{"compound": "IrNi2Ge2Si", "space_group": "P4mm", "method": "r2SCAN+rVV10", "N(E) within ~0.4 eV of EF [states/eV per atom]": 0.507}
{"compound": "MgSn2", "space_group": "R32", "system": "Mn on the Mg site (MnMg), substitution level 1/8", "method": "HSE06 hybrid DFT", "remark": "doubtful", "N(E) within ~0.4 eV of EF [states/eV per atom]": 0.382}
{"compound": "Ta5Pd", "space_group": "P4/mmm", "system": "neutral H in an interstitial position (H_i), 24-atom supercell", "method": "GGA-PBEsol", "N(E) within ~0.4 eV of EF [states/eV per atom]": 0.885}
{"compound": "Ca4IrZn", "space_group": "C2/c", "method": "DFT-LDA", "N(E) within ~0.4 eV of EF [states/eV per atom]": 0.602}
{"compound": "B2 TiRu", "space_group": "Pm-3m", "method": "HSE12", "N(E) within ~0.4 eV of EF [states/eV per atom]": 0.134}
{"compound": "η2-AlCu", "method": "PBEsol+D3(BJ)", "N(E) within ~0.4 eV of EF [states/eV per atom]": 0.213}
{"compound": "TaW4N5", "space_group": "Cm", "system": "neutral O in an interstitial position (O_i), 30-atom supercell", "method": "BLYP", "N(E) within ~0.4 eV of EF [states/eV per atom]": 0.387}
{"compound": "Ta3Mo8", "space_group": "C2/m", "method": "HSE06 hybrid DFT", "N(E) within ~0.4 eV of EF [states/eV per atom]": 0.389}
{"compound": "BaCaCoWO6", "space_group": "F-43m", "method": "WC", "N(E) within ~0.4 eV of EF [states/eV per atom]": 0.330, "near-EF spin polarization [%]": -84.35, "largest local magnetic moment (spin contribution) [Bohr magnetons]": 2.568}
{"compound": "SrCu2AsSb", "space_group": "P4/nmm", "system": "Bi on the Sb site (BiSb), substitution level 1/8", "method": "r2SCAN+SOC", "N(E) within ~0.4 eV of EF [states/eV per atom]": 0.336}
{"compound": "V3C", "space_group": "Pnma", "method": "HSE06 hybrid DFT", "N(E) within ~0.4 eV of EF [states/eV per atom]": 0.536}
{"compound": "VPd3", "space_group": "Pm-3m", "system": "Pb on the vanadium site (Pb_V), substitution level 1/8", "method": "GGA-PBEsol", "remark": "not the ground state", "N(E) within ~0.4 eV of EF [states/eV per atom]": 0.938, "near-EF spin polarization [%]": 66.41, "net spin magnetization integrated over the cell [Bohr magnetons]": 7.968, "largest local magnetic moment (spin contribution) [Bohr magnetons]": 1.515}
{"compound": "Ni3Sn-type Ni3In", "system": "Ag on the Ni site (AgNi), x_Ag = 16.7%", "method": "GGA-PBEsol", "remark": "doubtful", "N(E) within ~0.4 eV of EF [states/eV per atom]": 1.021, "net spin magnetization integrated over the cell [Bohr magnetons]": 0.000}
{"compound": "Hf5IrNi2", "space_group": "Fmmm", "system": "neutral Ni-on-Hf antisite (15-fold site), 32-atom cell", "method": "r2SCAN meta-GGA", "N(E) within ~0.4 eV of EF [states/eV per atom]": 0.874}
{"compound": "VMoRu", "space_group": "P4/nmm", "system": "Cr on the vanadium site (Cr_V), substitution level 1/8", "method": "HSE03", "N(E) within ~0.4 eV of EF [states/eV per atom]": 0.583}
{"compound": "TaWAs2", "space_group": "Pmn21", "method": "GGA-PBEsol", "N(E) within ~0.4 eV of EF [states/eV per atom]": 0.436, "WAs–TaAs mixing energy (Pnma endmembers as reference) [meV per atom]": -13.26}
{"compound": "MgNi5P2", "space_group": "Immm", "method": "HSE03", "N(E) within ~0.4 eV of EF [states/eV per atom]": 0.407}
{"compound": "VCo2Pt", "space_group": "R-3m", "method": "r2SCAN meta-GGA", "remark": "doubtful", "N(E) within ~0.4 eV of EF [states/eV per atom]": 0.673, "near-EF spin polarization [%]": -49.97, "largest local magnetic moment (spin contribution) [Bohr magnetons]": 1.754}
{"compound": "HfRuNiZn", "space_group": "Pmmm", "system": "Fe on the Ni site (FeNi), substitution level 1/8", "method": "r2SCAN meta-GGA", "N(E) within ~0.4 eV of EF [states/eV per atom]": 0.293, "near-EF spin polarization [%]": -18.09, "net spin magnetization integrated over the cell [Bohr magnetons]": 1.777, "largest local magnetic moment (spin contribution) [Bohr magnetons]": 2.313}
{"compound": "Fe2CoAl4", "space_group": "I4/mmm", "system": "neutral Co-on-Al antisite (CoAl), 28-atom supercell", "method": "r2SCAN+rVV10", "remark": "doubtful: the average over energy may be far from the value at the Fermi level itself, and can even change the other way", "N(E) within ~0.4 eV of EF [states/eV per atom]": 0.570}
{"compound": "Ca2AgZn3Sn4", "space_group": "P-4m2", "system": "neutral Zn-on-Sn antisite (ZnSn) (site 1 of 3), 30-atom supercell", "method": "GGA-PBEsol", "remark": "doubtful: it relaxed to a cell whose proportions differ from the given one's by over 8%", "N(E) within ~0.4 eV of EF [states/eV per atom]": 0.294}
{"compound": "TbRh3B", "space_group": "Pm-3m", "method": "GGA-PBEsol", "N(E) within ~0.4 eV of EF [states/eV per atom]": 1.786, "near-EF spin polarization [%]": -75.05, "largest local magnetic moment (spin contribution) [Bohr magnetons]": 6.033}
{"compound": "Ti2Au3", "space_group": "I4/mmm", "method": "GGA-PBEsol", "N(E) within ~0.4 eV of EF [states/eV per atom]": 1.004, "near-EF spin polarization [%]": 7.09, "largest local magnetic moment (spin contribution) [Bohr magnetons]": 0.254}
{"compound": "La3Rh9B2Ge", "space_group": "P-3m1", "system": "neutral B interstitial, 30-atom cell", "method": "mBEEF", "N(E) within ~0.4 eV of EF [states/eV per atom]": 0.365}